Calculated properties

With DFT (PBEsol), we obtain for GeSi$_{5}$W$_{3}$ [No. 42] (+1.5% biaxial strain parallel to (001)) an E(ε) − E(0) of 9.471 meV atom⁻¹ and a direction-averaged in-plane stress σ$_{ip}$ (positive for tension) of 7.248 GPa.

Calculations on SnSi7 [P3m1] (+1% biaxial strain in the (0001) plane) with r2SCAN meta-GGA yield an E(ε) − E(0) of 2.671 meV atom⁻¹ and a direction-averaged in-plane stress σ$_{ip}$ (positive for tension) of 1.985 GPa.

With RPBE, we obtain for a two-dimensional (2D) nanosheet of germanium(II) selenide (GeSe) (strained +3% along both in-plane axes) (remark: doubtful: it relaxed to a cell whose proportions differ from the given one's by over 8%) an E(ε) − E(0) of 8.877 meV atom⁻¹ and an avg. in-plane σ$_{2D}$ (tension > 0) of 0.869 N/m.

With PET-OMat-S (machine-learned potential), we obtain for GdGeTi [No. 139] ((001) in-plane biaxial strain of -3%, no out-of-plane cell relaxation) an E(ε) − E(0) of 20.94 meV atom⁻¹ and a direction-averaged in-plane stress σ$_{ip}$ (positive for tension) of -5.441 GPa.